Calculated properties

rhombohedral LiFeHf2O6 in R3, in the unit cell of LiFeTi2O6 by DFT-r2SCAN => calculated band gap 1.80 eV
monoclinic Ta3NbPt in Cm by PET-OMat-S (machine-learned potential) => ΔH_f -0.21 eV atom⁻¹
cubic Ir2Si in Fm-3m by MACE-MPA-0 (machine-learned potential) => ΔH_f -0.52 eV atom⁻¹
BaSrSc4S4Se4 in C222 by DFT-PBEsol => volume per atom 27.7 Å³ per atom
tetragonal AlHf4N4 in I4/m by DFT-PBEsol => elastic modulus C33 537.3 GPa, elastic modulus C44 102.8 GPa, VRH Poisson's ratio 0.303, v_L (polycrystal) 5.300 km/s, transverse sound velocity v_t of the polycrystalline aggregate 2.817 km/s, Debye temperature Θ_D from the average sound velocity 408.2 K
rhombohedral Sn2Ge3SiN8 in R3m, -0.75% [0001] uniaxial strain by DFT-HSE06 => calculated band gap 2.90 eV
Rh10SnPb in C2/m, +1% uniaxial strain along [100] by PET-OMat-S (machine-learned potential) => elastic strain energy 0.894 meV atom⁻¹, uniaxial stress (tension positive) 1.867 GPa
cubic VNb3 in Fm-3m by DFT-HSE06 => calculated band gap 0.00 eV